Simulation summary

CaAu2Si2 (I4/mmm)
functional: PET-OMat-S (machine-learned potential)
lowest zone-center optical phonon frequency (negative if imaginary): 46.48 cm^-1

As2Ga4PSb (I-4, no. 82), uniaxial strain ε = -3% along [110]
functional: LC-ωPBE
lowest zone-center optical phonon frequency (negative if imaginary): 88.86 cm^-1

ZrSnS2Se2 (Cm)
functional: rVV10
lowest zone-center optical phonon frequency (negative if imaginary): 22.41 cm^-1

Al4As2NP (Amm2, no. 38)
functional: GFN1-xTB (tight binding)
lowest zone-center optical phonon frequency (negative if imaginary): 51.95 cm^-1

O2Y (C2/m, no. 12)
functional: r²SCAN
lowest zone-center optical phonon frequency (negative if imaginary): 137.8 cm^-1
orientation-averaged phonon thermal conductivity at room temperature: 17.51 W m-1 K-1
average κ_L at room temperature (isotopically pure): 17.52 W m-1 K-1

CuAl (Pm-3m), +2.4% biaxial strain in the (001) plane
functional: BEEF-vdW
lowest zone-center optical phonon frequency (negative if imaginary): 238.4 cm^-1

Au2PRbS4 (I222, no. 23), at the lattice parameters of RbAu2PSe4
functional: PBEsol
lowest zone-center optical phonon frequency (negative if imaginary): 18.75 cm^-1

CrNi4Pd (F-43m, no. 216), at the lattice parameters of WPdNi4
functional: PET-OMat-S (machine-learned potential)
lowest zone-center optical phonon frequency (negative if imaginary): 49.23 cm^-1